| Compound | Space group | Case | Functional | Remark | Result |
|---|---|---|---|---|---|
| m-ZrO2 | - | N(O)–N(O) pair, charge +2, spin 1, on the O site with 3 Zr at a mean 2.09 Å and the O site with 3 Zr at a mean 2.09 Å, about C1 symmetry, nucleus: Zr with 5 O at 2.03 to 2.17 Å and 2 N at 2.23 to 2.38 Å, 2.23 Å from the atom with the most spin | r²SCAN on HSE06 geometries | the ground state is unsure; the isotropic part lacks core polarization; in a test radical the isotropic part was over 25% off the all-electron value | Zr-91 spin-dipolar hyperfine constant A_dip (A∥ = A_iso + 2A_dip) -4.88 MHz |
| amorphous SiO2 capped with amorphous Al2O3 | - | Si atom (bonded to 1 H at 1.48 Å and 3 O at 1.58 to 1.66 Å; bonded to the added H; 0.2 Å into the amorphous Al2O3 from the interface) at an O vacancy with added 2 H (charge 0; 0.8 Å into the amorphous Al2O3 from the interface) in a stack | PBEsol ΔSCF on HSE06 geometries | atoms' shifts narrowly missed their lab check; one small model of the interface; the frozen core made Si's shifts 12% too large in test molecules; includes this model's interface dipole | Si 2p core-level shift with respect to the mean binding energy in the interior of a-SiO2 without the defect -0.63 eV; initial-state Si 2p CLS vs. the mean line of the defect-free a-SiO2 interior -0.25 eV; Si 2p binding energy shift arising from final-state effects, relative to the average line inside the amorphous SiO2 in the absence of the defect -0.38 eV |
| hexagonal La2O3 | - | Zr(La)–Va(La) pair, charge -2, atom: O with 1 Zr at 2.08 Å and 3 La at 2.48 to 2.92 Å, 2.1 Å from the defect | r2SCAN | - | ground-state q_Bader(O) -1.39 e; change in O Bader charge relative to the perfect crystal 0.05 e |
| AlN(10-10), with one OH on each top Al and one H on each top N | - | band of the O-H stretch of weakly hydrogen-bonded OH bonded to Al (3 modes per cell) at the reacting site before the step O-H* + Hf(NMe2)4 → O-Hf(NMe2)3* + HNMe2, 0.9 nm² cell | PBEsol | not checked against measurements | IR intensity per cell with the field normal to the surface 37 km/mol |
| SiO2(101) (α-cristobalite, 4.9 single silanols/nm²) | - | band of the bend of CH bonded to two C and Ir (the 4th highest in wavenumber of 5 such; 2 modes per cell) at the reacting site after the step O-H* + Ir(MeCp)(chd) → O-Ir(chd)* + MeCpH (chd = 1,3-cyclohexadiene), lateral cell size 1.6 nm² | r²SCAN+rVV10 | such values missed their lab check in r2SCAN+rVV10; the product may have lower forms | intensity-weighted mean harmonic frequency 895 cm^-1; harmonic band position after H → D exchange 697 cm^-1 |
| amorphous InGaZnO_x (In/Ga/Zn molar ratio 3/2/1) | - | In atom (neighbours O at 2.06, 2.17, 2.19, 2.26, 2.28 and 2.34 Å; nearest metal Zn at 3.19 Å; 4.65 Å from the defect) at an O vacancy with one H 3.3 Å away (charge 0; as H on metal; the missing O was bonded to 1 Ga and 3 Zn; the metals nearest to the vacant site are Ga at 1.7 Å, In at 1.9 Å, Zn at 2.2 Å, Ga at 3.3 Å and In at 3.8 Å) | LAK on r²SCAN geometries | a learned potential made the glass; this form is never the stable one in HSE06 | N_s↑ − N_s↓ in the atom's PAW sphere 0.001 electrons; p-orbital spin population in the atom's PAW sphere 0.002 electrons; d-orbital spin population in the atom's PAW sphere 0.001 electrons |
| amorphous InGaZnO_x (In/Ga/Zn molar ratio 1/3/6) | - | O atom (bonded to 2 In and 1 Ga; 3.42 Å from the defect) at an O vacancy (charge +2; the missing O was bonded to 2 Ga and 1 Zn; nearest metals Ga at 2.0 Å, Zn at 2.5 Å, Zn at 3.1 Å, Ga at 3.2 Å and Zn at 3.4 Å) | r2SCAN | such values missed their lab check; a learned potential made the glass; includes a lasting rearrangement of the glass | oxygen-17 quadrupolar coupling C_Q 3.16 MHz; asymmetry parameter η of the electric field gradient tensor 0.72 |
| the first transition state in the aqueous oxidation of the Ge-Si bond of GeH(OH)2-SiH3 (a cluster model of SiGe) by H2O2 with HCl | - | 3 further explicit waters, etchant at 1 mol/L, its parts already together, multistep oxidation; at this point: Si-O forms and 2 H transfers | B3LYP-D4/C-PCM | - | germanium–silicon separation along the bond to the leaving group 2.570 Å; modulus of the imaginary frequency ω_i 435 cm^-1 |
| zincblende GaP | - | N(P)–Va(P) pair, charge state +3, Cs symmetry | PBEsol at r²SCAN's lattice | - | smallest bond length r(N–Ga) at the defect centre (64-site cell, one-point Brillouin-zone sampling) 1.951 Å |
| the reaction MoCl5* → MoCl4* + Cl* on Mo(110) precovered with 14.3 Al per nm² | - | 1.12 nm² cell | harmonic transition-state theory on optB88-vdW//rev-vdW-DF2 | the same calculation in rev-vdW-DF2 missed its lab check on clean surfaces' barriers; may be too fast, as any rise to the separated fragments isn't counted | base-10 logarithm of the reactive sticking coefficient at 300 °C 0.0 |
| Br/Al(100) with 3.1 Br atoms nm⁻² adsorbed on the originally clean surface | - | reaction HBr(g) → Br(surface) + 1/2 H2(g), lateral cell area of 1.27 nm² | rev-vdW-DF2//r²SCAN+rVV10 | r2SCAN+rVV10 missed its lab check; a rebuilt layer, which a real surface needn't reach | mean differential reaction energy over the range from zero to this coverage -1.42 eV |
| monoclinic HfO2 | - | Mg(Hf)–Si(Hf) pair, charge -1, spin 1/2, about C1 symmetry, nucleus: Hf with 7 O at 2.03 to 2.33 Å, 3.51 Å from the atom with the most spin | HSE06 | this charge is never the stable one; the isotropic part lacks core polarization | ¹⁷⁷Hf HFC principal value A_ii (lowest in magnitude) -8.16 MHz; principal component of A(¹⁷⁷Hf) with the second-largest magnitude -9.95 MHz; principal component of A(¹⁷⁷Hf) with the largest absolute value -10.5 MHz |
| amorphous GeS2 | - | reaction Ge-S + NH3 → Ge-NH2 + H-S of one molecule with one Ge-S bond, at one 2.23 Å bond picked as typical, with the attacked Ge bonded to 4 S, and the leaving S to 2 Ge at an angle of 109° to the bond | r²SCAN+rVV10 | a learned potential made the glass; other bonds change too | ZPE(products) − ZPE(free reactant molecule) − ZPE(empty glass) 0.04 eV |
| interstitial hydrogen in amorphous indium zinc oxide (In:Zn = 5:1) | - | simulation cell of 174 atoms, sample ID 4, Fermi level at the conduction band bottom, energies vs. ½H2 | DD-PBE0 | a learned potential made the glass; the activation energy is too high, to judge by measurements | sum of the lowest formation energy and the long-range migration barrier, charge +1 -0.04 eV |
| Ti on Ga's site with added H near the interface of amorphous Al2O3 on β-Ga2O3(-201) | - | 2.3 Å into the β-Ga2O3 from interface 1 | r2SCAN | one site in one model; its depth differs with its charge; this method missed its lab check | relaxed O-H bond length, charge +2 0.976 Å; harmonic O-H stretch wavenumber, charge state +2 3570 cm^-1; anharmonic O-H stretch wavenumber, charge state +2 3366 cm^-1; harmonic O-D stretch wavenumber at charge state +2 2599 cm^-1; anharmonic O-D stretch wavenumber at charge state +2 2491 cm^-1 |
| GaSb | F-43m | in tension along [221], other stresses relaxed | PBEsol | - | tensile stress (true) at 1% extension 0.87 GPa; tensile stress (true) at 2.5% extension 2.12 GPa; tensile stress (true) at 5% extension 3.97 GPa; tensile stress (true) at 7.5% extension 5.57 GPa; tensile stress (true) at 10% extension 6.91 GPa; tensile stress (true) at 12.5% extension 7.90 GPa |
| near-interface oxygen vacancy in the Al2O3/In-terminated InAs(001) stack | - | 4.5 Å into the amorphous Al2O3 from interface 2, the lower cation-terminated (001) face of InAs against Al2O3, at a site bonded to 3 Al | HSE06 | one site in one model; one charge is only metastable; includes a wider rearrangement of the stack; a nearby site is lower; a lower state of another sort isn't counted; a lower structure may be missing; this method missed its lab check; includes rebonding | mass-weighted structural difference between the equilibrium geometries in charge states +2 and +1 19.0 amu^½ Å |
| otherwise hydrogen-covered silicon (110) face | - | band of the bend of SiH bonded to three Si (2 modes per cell) at the reacting site after the step Ge2H6(g) → Ge2H5* + H* (at two bonded surface atoms (bare Si and bare Si)), lateral cell size 1.3 nm² | PBEsol | the product may have lower forms | intensity-weighted mean harmonic frequency 596 cm^-1 |
| RuCl4(a) → RuCl3(a) + Cl(a) on the Ru(0001) surface with a preadsorbed boron density of 23.6 atoms/nm² | - | simulation cell of 1.02 nm² in the surface plane | harmonic transition-state theory on rev-vdW-DF2 | this method missed its lab check on clean surfaces' barriers; the surface itself rearranges; a bond is so stretched that an adsorbate may be little more than its pieces; an adsorbed state may be short-lived; the layer has a lower arrangement that the search missed; the barrier may be far too high, as the path may not begin at the reactant's lowest pose; the layer rearranges into a higher form than its reference, and a lower one may exist; the search may have missed a lower arrangement of the layer; may be too fast, as any rise to the separated fragments isn't counted | log10 of the forward rate constant in s⁻¹ at 200 °C 7.5; log10 of the forward rate constant in s⁻¹ at 300 °C 8.4; log10 of the forward rate constant in s⁻¹ at 400 °C 9.0 |
| amorphous Ga2O3 | - | reaction Ga-O + H2 → Ga-H + H-O of one molecule with one Ga-O bond, at one 1.87 Å bond picked as typical, with the attacked Ga bonded to 4 O, and the leaving O to 3 Ga at angles of 111° and 121° to the bond | PBE0-D3(BJ) on r²SCAN+rVV10 geometries | not checked against measurements; a learned potential made the glass; other bonds change too; the search is unsure in glasses with a metal | reactant complex energy with respect to the isolated molecule and the empty glass 0.97 eV |
| Ge monovacancy near the interface between SiO2 and Ge(001) | - | Ge side of interface 1, 3.4 Å in, site bound to 4 Ge | r2SCAN | one site in one model; not converged with the cell's size; the same calculation in HSE06 missed its lab check | effective correlation energy U_eff at charge state -2 0.59 eV; effective correlation energy U_eff at charge state -3 0.24 eV |
| cristobalite-like GeSe2 | I-42d | Li on Ge's site | HSE06 | a charge may not be stable; the host's gap may be too narrow | ε(+/0) − E_v 0.76 eV; E_c − ε(+/0) 1.69 eV; ε(0/−) − E_v 0.83 eV; E_c − ε(0/−) 1.62 eV |
| CH3CHCHC* → CH2CHCHC* + H* step on a η2-CuAl(001) slab with Al/Cu termination, Miller indices referred to axes b < c < a | - | - | rev-vdW-DF2 | - | length of the breaking C-H bond in the transition state 1.78 Å; ν‡ (magnitude of the imaginary frequency, fixed slab) 536 cm^-1; net atomic Bader charges summed over the adsorbate in the transition state -2.02 e; ZPE difference between transition state and initial state -0.15 eV |
| gas-phase dissociative electron attachment e⁻ + GeHEt3 → GeEt3⁻ + H | - | - | CCSD(T)//ωB97X-D3(BJ) | not checked against measurements | thermochemical reaction threshold ΔE(0 K) 2.30 eV |